| Crystal | Space group | System | Method | Remark | Result |
|---|---|---|---|---|---|
| Zn3InAlSe5S | R3 | - | PBEsol | - | low-frequency dielectric constant 10.4 |
| Mg5Se2Te3 | I-4m2 | -0.8% uniaxial deformation along [001] | LDA | - | V/N 30.0 A^3/atom |
| Na3Ag2AuF6 (sodium silver gold fluoride) | C2/m | - | r²SCAN+D3(BJ)-ATM | - | orientationally averaged electronic relative permittivity ε_r,∞ 3.215; directionally averaged long-wavelength refractive index 1.793 |
| intermetallic Ti3HfCu2 | P4/mmm | in the unit cell of Sc3HfCu2 | optPBE-vdW | - | D(E) averaged from about 0.2 eV below to about 0.2 eV above E_F 1.307 states/eV per atom; DOS spin polarization near E_F 0.96 %; largest on-site spin moment 0.822 Bohr magnetons |
| ZrMoSe4 (zirconium molybdenum selenide) | P-6m2 | - | PBEsol+DMFT | - | long-time d-shell moment in the paramagnet (maximum over sites) 0.076 Bohr magnetons; largest instantaneous d-shell magnetic moment 1.792 Bohr magnetons |
| Ba2SeTe | R-3m | - | LDA | - | theoretical bandgap 1.36 eV |
| Hg5SeTe4 | R3m | - | Stillinger-Weber (force field) | without LO-TO splitting | highest optical phonon frequency at Γ 201 cm-1 |
| Mn4S3Te | Cm | - | r²SCAN | not the ground state | V/N 24.7 A^3/atom |
| YNi2GeP | I4mm | - | r²SCAN | - | D(E) averaged from about 0.2 eV below to about 0.2 eV above E_F 0.432 states/eV per atom; direction-averaged Drude plasma frequency 4.755 eV; basal-plane Drude plasma energy ħω_p 4.181 eV; c-axis Drude plasma frequency 5.733 eV; bulk resistivity × MFP, directional mean 12.25 10⁻¹⁶ Ω m²; product of resistivity and electron mean free path in the ab plane 14.80 10⁻¹⁶ Ω m² |
| antifluorite dipotassium sulfide | - | uniaxial [111] strain of +3%, laterally clamped | LDA | - | theoretical bandgap 2.08 eV |
| NiCu3Mg2 | P-3m1 | on the lattice of NiCu3Al2 | r²SCAN | - | lowest optical phonon frequency at Γ (imaginary shown as negative) 59.93 cm-1 |
| CaRu2O6 | P-31m | - | PBEsol | - | V/N 12.4 A^3/atom |
| MnZn3Te4 (manganese zinc telluride) | P-42m | under biaxial strain of +1.6% in the (110) plane, other dimensions fixed | HSE06 | - | largest normal-mode wavenumber at the simulation cell's Brillouin-zone center 201.9 cm-1; largest on-site spin moment 4.631 Bohr magnetons; strain energy 4.931 meV per atom; direction-averaged in-plane stress σ_ip (positive for tension) 1.592 GPa |
| Cs2NaLiS2 (cesium sodium lithium sulfide) | P-4m2 | - | PBEsol | - | low-frequency dielectric constant 11.4 |
| HfZrMo2Si2 (hafnium zirconium molybdenum silicide) | Cm | - | HSE06 | - | heat of formation -0.56 eV atom⁻¹ |
| NaKAuAs (sodium potassium gold arsenide) | Ama2 | - | PET-MAD-S 1.6 (machine-learned potential) | - | heat of formation -0.58 eV atom⁻¹ |